DFT results

compound, theory, remark, RI at 1550 nm
non-crystalline Ge44Sb20Te30Se6, r²SCAN with HSE06's shift, a learned potential made the glass, 4.924
non-crystalline Ge37As22Te30S11, r²SCAN with HSE06's shift, a learned potential made the glass, 4.124
non-crystalline Ge27S50Te23, r²SCAN with HSE06's shift, a learned potential made the glass, 2.472
non-crystalline Ge30Te50S20, r²SCAN with HSE06's shift, a learned potential made the glass, 3.598